Formula	Space group	Case	Theory	Remark	Result
hydrogenated silicon-rich silicon nitride (SRN, a-SiN:H, H atomic fraction 13%) represented by Si52N56H16	-	reaction Si-N + HCl → Si-Cl + H-N of one molecule with one Si-N bond, at one 1.71 Å bond picked as typical, with the attacked Si bonded to 4 N, and the leaving N to 3 Si at angles of 105° and 117° to the bond	transition-state theory on r²SCAN+rVV10	not checked against measurements; the glass is a bond-switching model; the attacked bond doesn't fully break; no tunnelling or back reaction	log10 of the attempt frequency in s⁻¹ at 900 °C, including the zero-point energy factor 12.5
amorphous HfO2 with 6.7 OH per nm²	-	etch step *Hf + *OH + HCl(g) → *Hf-Cl + H2O(g) (HCl turning OH into H2O), 1.19 nm² cell	transition-state theory on r²SCAN+rVV10	not checked against measurements; a barrierless path may exist; a higher saddle may lie on the way; a lower path may exist; one patch of a glass that a learned potential made; the products lie above the transition state; the saddle covers only a later part of the step	log10 of the rate per vacant site in s⁻¹ for barrier crossing from the gas phase, 1 Torr and 600 °C 4.4; common logarithm of k in s⁻¹ from the starting state of the path, 25 °C 11.2; common logarithm of k in s⁻¹ from the starting state of the path, 250 °C 11.6; common logarithm of k in s⁻¹ from the starting state of the path, 600 °C 11.8
amorphous ternary oxide containing indium and zinc in a mole ratio of 1 to 5	-	O atom (neighbours Zn at 1.91 Å (which has 4 O), Zn at 1.92 Å (4 O), Zn at 2.10 Å (5 O), In at 2.18 Å (6 O)), defect-free, quenched sample 4, 1 eV broadening, energy scale calibrated to ZnO's measured peak	r²SCAN with half a core hole	not checked against measurements; a learned potential made the glass	O K-edge absorption cross section at the 1st of 3 peaks 1.17 Mb; O K-edge XAS peak cross-section (peak 2 of 3) 0.64 Mb; O K-edge XAS peak height (absolute cross section, 3rd of 3 peaks) 0.62 Mb
amorphous ternary oxide containing indium and gallium in a mole ratio of 3 to 1	-	In atom (bonded to 6 O; 3.49 Å from the defect) at interstitial H (charge -1; as a hydroxyl; nearest metals In at 2.6 Å, In at 2.6 Å, In at 2.9 Å, In at 3.2 Å and In at 3.5 Å)	r²SCAN	not checked against measurements; a learned potential made the glass; metals trap two of the electrons, and in HSE06 such forms are almost never as stable as charge +1; without the cell's charged background, about 0.2 eV higher per unit of positive charge; with the core hole its sign may differ	In 1s BE shift (initial state only) vs. mean In BE of the defect-free film 0.38 eV; initial-state In 1s core-level binding energy shift relative to the same atom in the defect-free structure -0.12 eV
Ta	Im-3m	N trapped at a vacancy	r²SCAN+rVV10 on rescaled r²SCAN geometries	not checked against measurements	base-10 logarithm of the number of vacancies per host atom needed to bind half of the nitrogen atoms at 100 °C -5.4; base-10 logarithm of the number of vacancies per host atom needed to bind half of the nitrogen atoms at 400 °C -3.4; base-10 logarithm of the number of vacancies per host atom needed to bind half of the nitrogen atoms at 800 °C -2.5
gaseous SnF(hmds)	-	name: (bis(trimethylsilyl)amido)fluorotin	ωB97M-V//ωB97X-D3(BJ)	-	weight of N-centered 2p orbitals in the vertical-ionization hole orbital 59 %; weight of C-centered 2p orbitals in the vertical-ionization hole orbital 24 %; weight of Sn-centered 5p orbitals in the vertical-ionization hole orbital 6 %; rms radius of the orbital vacated by ionization without geometry relaxation 2.0 angstrom
C on O's site with added H near the interface of amorphous HfO2 on amorphous InGaZnO4	-	3.1 Å into the amorphous InGaZnO4 from interface 1	HISS	one site in one model; one charge is only metastable; the glass itself may hold the carrier; the passivant doesn't stay bonded at the defect; includes a wider rearrangement of the stack; its depth differs with its charge; the same calculation in HSE06 missed its lab check	(+3/-1) charge transition level above the a-InGaZnO4 VBM 3.86 eV
reaction Ru(acac)2(CO)2* → Ru(acac)2(CO)* + CO* on Ru(10-15) precovered with 4.1 CH3 per nm²	-	1.69 nm² cell, acac: acetylacetonate	rev-vdW-DF2	-	Ru-C separation at the saddle point for the dissociating bond 2.52 angstrom; abs(ν_imag) at the TS, rigid slab 36 1/cm; net charge on the adsorbate at the saddle point (Bader partitioning) -0.92 e; zero-point vibrational energy correction to the forward reaction barrier 0.03 eV
H-covered AlN(0001)	-	reaction Ga(C2H5)3(g) + H* → Ga(C2H5)2* + C2H6(g) (exchange with a surface group; the molecule's C atom bonds to the surface group's H atom, and the rest of the molecule stays on the surface) at a surface Al atom, H on three top atoms in four, 1.00 nm² cell	HSE06-D3(BJ)//r²SCAN+rVV10	not checked against measurements; a higher saddle may lie on the way; a lower path may exist; other bonds change too; the saddle covers only a later part of the step; the saddle covers only part of the step	ΔE‡_rev (adsorbed products) 2.29 eV
ordered In0.25Al0.75As	P-43m	Pd-on-In substitution (Pd_In), an ordered alloy	HSE06	-	d_min(Pd–As), q = +1 2.44 angstrom; displacement of Pd from the lattice site in charge state +1 0.14 angstrom; d_min(Pd–As), q = 0 2.48 angstrom; displacement of Pd from the lattice site in charge state 0 0.01 angstrom; d_min(Pd–As), q = -1 2.46 angstrom; displacement of Pd from the lattice site in charge state -1 0.15 angstrom
silicon (100)-(2×1) surface, dimer dangling bonds each saturated by one H	-	reaction Si-H* + Mn(EtCp)2 → Si-Mn(EtCp)* + EtCpH (ligand exchange on a hydrogen-ended surface), 1.18 nm² cell	HSE06-D3(BJ)//r²SCAN+rVV10	not checked against measurements; the gas's spin state is unsure; the path was followed in a higher electronic state	ΔE_rxn from the separated reactants to the adsorbed products, prior to desorption -0.53 eV
hydroxylated monoclinic ZrO2(-111) (bridging OH density 4.5 nm⁻²)	-	band of the bend of OH bonded to Hf and two Zr (the higher in wavenumber of 2 such; one mode per cell) at the reacting site before the step O-H* + O-HfCl3* → (O)2HfCl2* + HCl (earlier: HfCl4 binds at O-H and loses Cl as HCl), 1.3 nm² cell	r²SCAN+rVV10	such values missed their lab check in r2SCAN+rVV10	harmonic frequency ω 884 1/cm; harmonic band position after H → D exchange 652 1/cm
aqueous cleavage of the Si-O bond of Si(OH)3-OSO2OH (a cluster model of SiO2 in sulfuric acid) by OH⁻ with N(CH3)4⁺	-	3 further explicit waters, etchant at 1 mol/L, its parts already together, associative path	ωB97M-V/C-PCM//B3LYP-D4	this method missed its lab check; rough, as its top isn't a saddle	Gibbs free energy barrier at 25 °C (largest rise from the reactants or any preceding minimum) 58.9 kJ/mol; common logarithm of the transition-state theory (TST) rate per bond per second with 1 molar pre-associated etchant at 25 °C 2.5
carbon	Fd-3m	Sn-O pair (Sn_C–O_C), charge -1, spin 1/2, about C1 symmetry, nucleus: C with 4 C at 1.52 to 1.55 Å, 2.3 Å from the atom with the most spin	PBEsol on HSE06 geometries	-	isotropic ¹³C hyperfine coupling constant 19.0 MHz; dipolar part of the ¹³C hyperfine interaction, (A∥ − A_iso)/2 2.12 MHz; N↑ − N↓ in the atom's Voronoi cell 0.019 electrons
BN	F-43m	Be on B's site next to a vacancy of N, charge 0, atom: Be with 3 N at 1.63 Å, part of the defect	r²SCAN	the vacancy's electrons may be shared out unevenly	net Bader charge on Be in the ground state 1.64 e
bare (111)-oriented iridium surface	-	C atom (in C5H5Mg; bonded to H, 2 C and Mg; one of 5 alike) of reacted MgCp2 (split into C5H5Mg (on Ir) and C5H5 (on Ir)), coverage 0.98 per nm²	PBEsol ΔSCF on r²SCAN+rVV10 geometries	not checked against measurements; other products may be lower; a charge-transfer final state, so the main line may lie higher	core-level C 1s binding-energy shift (relative to C bonded to H, 2 C and Mg in gaseous MgCp2, after adding the adsorbate-free surface's work function) -0.32 eV